Computed values

- indium sulfide InS (R3m): r2SCAN+rVV10 In-projected mean phonon frequency 119 cm^-1, S-projected mean phonon frequency 247 cm^-1
- cubic Na<sub>2</sub>S: r²SCAN Na-projected mean phonon frequency 169 cm^-1, S-projected mean phonon frequency 187 cm^-1
- gallium titanium nitride GaTi<sub>4</sub>N<sub>3</sub> (P6<sub>3</sub>/mmc): r²SCAN DOS-weighted average phonon frequency ω<sub>av</sub> 369 cm^-1, Debye characteristic temperature from the first moment of the phonon spectrum 708 K, largest gap in the phonon spectrum 93 cm^-1, zero-point energy (ZPE) 68.6 meV/atom, heat capacity per unit mass at constant volume and 298 K 0.498 J/g·K
- half-Heusler GdPtSb: r²SCAN DOS-weighted average phonon frequency ω<sub>av</sub> 113 cm^-1, Debye characteristic temperature from the first moment of the phonon spectrum 216 K, largest gap in the phonon spectrum 0 cm^-1, zero-point energy (ZPE) 21.0 meV/atom, heat capacity per unit mass at constant volume and 298 K 0.154 J/g·K
- CaCrB<sub>3</sub>O<sub>7</sub> (Cmme): r2SCAN+U Ca-projected mean phonon frequency 170 cm^-1, Cr-projected mean phonon frequency 340 cm^-1, B-projected mean phonon frequency 835 cm^-1, O-projected mean phonon frequency 576 cm^-1
- MgCoSnO4 (Imma): r2SCAN+U Mg-projected mean phonon frequency 329 cm^-1, Co-projected mean phonon frequency 214 cm^-1, Sn-projected mean phonon frequency 213 cm^-1, O-projected mean phonon frequency 448 cm^-1
- Cu<sub>2</sub>HgSnSe<sub>2</sub>S<sub>2</sub> (Fmm2): r²SCAN Cu-projected mean phonon frequency 111 cm^-1, Hg-projected mean phonon frequency 57 cm^-1, Sn-projected mean phonon frequency 137 cm^-1, Se-projected mean phonon frequency 152 cm^-1, S-projected mean phonon frequency 247 cm^-1
- InGeSe (R-3m): r2SCAN+rVV10 In-projected mean phonon frequency 122 cm^-1, Ge-projected mean phonon frequency 185 cm^-1, Se-projected mean phonon frequency 144 cm^-1
- silver bismuth cadmium oxide Ag<sub>3</sub>BiCd<sub>2</sub>O<sub>6</sub> (C2/m): r²SCAN Ag-projected mean phonon frequency 101 cm^-1, Bi-projected mean phonon frequency 152 cm^-1, Cd-projected mean phonon frequency 129 cm^-1, O-projected mean phonon frequency 403 cm^-1
- CdSiP<sub>2</sub> chalcopyrite: r²SCAN Cd-projected mean phonon frequency 101 cm^-1, Si-projected mean phonon frequency 350 cm^-1, P-projected mean phonon frequency 303 cm^-1
- barium lanthanum gallium oxide BaLaGa<sub>3</sub>O<sub>7</sub> (Cmm2): r²SCAN Ba-projected mean phonon frequency 104 cm^-1, La-projected mean phonon frequency 124 cm^-1, Ga-projected mean phonon frequency 253 cm^-1, O-projected mean phonon frequency 425 cm^-1
- cesium potassium rhodium fluoride Cs<sub>2</sub>KRhF<sub>6</sub> (Fm-3m): r²SCAN Cs-projected mean phonon frequency 61 cm^-1, K-projected mean phonon frequency 163 cm^-1, Rh-projected mean phonon frequency 252 cm^-1, F-projected mean phonon frequency 267 cm^-1
- Nd<sub>2</sub>MoO<sub>4</sub>(SeO<sub>3</sub>)<sub>2</sub> (P-1): r²SCAN Nd-projected mean phonon frequency 137 cm^-1, Mo-projected mean phonon frequency 293 cm^-1, Se-projected mean phonon frequency 260 cm^-1, O-projected mean phonon frequency 425 cm^-1
- UH12C8O6 (P-1): r2SCAN+rVV10 U-projected mean phonon frequency 139 cm^-1, H-projected mean phonon frequency 1673 cm^-1, C-projected mean phonon frequency 860 cm^-1, O-projected mean phonon frequency 472 cm^-1
- barium strontium aluminum arsenide Ba<sub>2</sub>SrAl<sub>2</sub>As<sub>4</sub> (C2/m): r2SCAN+rVV10 Ba-projected mean phonon frequency 78 cm^-1, Sr-projected mean phonon frequency 125 cm^-1, Al-projected mean phonon frequency 266 cm^-1, As-projected mean phonon frequency 143 cm^-1
- lutetium scandium oxide Lu<sub>15</sub>ScO<sub>24</sub> (C2): r²SCAN Lu-projected mean phonon frequency 143 cm^-1, Sc-projected mean phonon frequency 279 cm^-1, O-projected mean phonon frequency 426 cm^-1
- Al5O8 (P63mc): r²SCAN Al-projected mean phonon frequency 398 cm^-1, O-projected mean phonon frequency 508 cm^-1
- feldspar-type SrGa<sub>2</sub>Si<sub>2</sub>O<sub>8</sub>: r²SCAN Sr-projected mean phonon frequency 113 cm^-1, Ga-projected mean phonon frequency 260 cm^-1, Si-projected mean phonon frequency 596 cm^-1, O-projected mean phonon frequency 496 cm^-1
- strontium iron ruthenium oxide SrFeRuO<sub>6</sub> (P312): r2SCAN+U Sr-projected mean phonon frequency 123 cm^-1, Fe-projected mean phonon frequency 329 cm^-1, Ru-projected mean phonon frequency 250 cm^-1, O-projected mean phonon frequency 436 cm^-1
- Ba(N3)2 (P21/m): r²SCAN Ba-projected mean phonon frequency 91 cm^-1, N-projected mean phonon frequency 626 cm^-1
- copper indium aluminum selenide Cu<sub>2</sub>InAlSe<sub>4</sub> (I-42m): r²SCAN Cu-projected mean phonon frequency 115 cm^-1, In-projected mean phonon frequency 121 cm^-1, Al-projected mean phonon frequency 303 cm^-1, Se-projected mean phonon frequency 158 cm^-1
- chromium oxide Cr<sub>3</sub>O<sub>4</sub> (I4<sub>1</sub>/amd): r2SCAN+U Cr-projected mean phonon frequency 275 cm^-1, O-projected mean phonon frequency 474 cm^-1
- InAlWO6 (P-31c): r²SCAN In-projected mean phonon frequency 161 cm^-1, Al-projected mean phonon frequency 409 cm^-1, W-projected mean phonon frequency 190 cm^-1, O-projected mean phonon frequency 489 cm^-1
- NiSO<sub>4</sub> (Cmcm): r2SCAN+U Ni-projected mean phonon frequency 210 cm^-1, S-projected mean phonon frequency 695 cm^-1, O-projected mean phonon frequency 538 cm^-1
- barium silver sulfide BaAg<sub>2</sub>S<sub>2</sub> (I4/mmm): r²SCAN Ag-projected mean phonon frequency 75 cm^-1, Ba-projected mean phonon frequency 70 cm^-1, S-projected mean phonon frequency 185 cm^-1
- barium zinc oxide BaZnO<sub>2</sub> (P3<sub>1</sub>21): r²SCAN Ba-projected mean phonon frequency 101 cm^-1, Zn-projected mean phonon frequency 191 cm^-1, O-projected mean phonon frequency 345 cm^-1
- chromium tin selenide Cr<sub>4</sub>SnSe<sub>8</sub> (F-43m): r²SCAN Cr-projected mean phonon frequency 216 cm^-1, Sn-projected mean phonon frequency 138 cm^-1, Se-projected mean phonon frequency 149 cm^-1
- lead oxide PbO<sub>2</sub> (Pnma): r²SCAN DOS-weighted average phonon frequency ω<sub>av</sub> 301 cm^-1, Debye characteristic temperature from the first moment of the phonon spectrum 577 K, largest gap in the phonon spectrum 31 cm^-1, zero-point energy (ZPE) 56.0 meV/atom, heat capacity per unit mass at constant volume and 298 K 0.255 J/g·K
- Pb<sub>3</sub>(AsO<sub>4</sub>)<sub>2</sub> (P2<sub>1</sub>/c): r²SCAN Pb-projected mean phonon frequency 71 cm^-1, As-projected mean phonon frequency 319 cm^-1, O-projected mean phonon frequency 407 cm^-1
- BaAu2SnS4 (I222): r2SCAN+rVV10 Ba-projected mean phonon frequency 66 cm^-1, Au-projected mean phonon frequency 74 cm^-1, Sn-projected mean phonon frequency 141 cm^-1, S-projected mean phonon frequency 245 cm^-1
- hexagonal Cs<sub>2</sub>NaGaF<sub>6</sub>: r²SCAN Cs-projected mean phonon frequency 69 cm^-1, Na-projected mean phonon frequency 207 cm^-1, Ga-projected mean phonon frequency 255 cm^-1, F-projected mean phonon frequency 268 cm^-1
- magnesium selenide MgSe (P6<sub>3</sub>/m): r2SCAN+rVV10 Mg-projected mean phonon frequency 248 cm^-1, Se-projected mean phonon frequency 130 cm^-1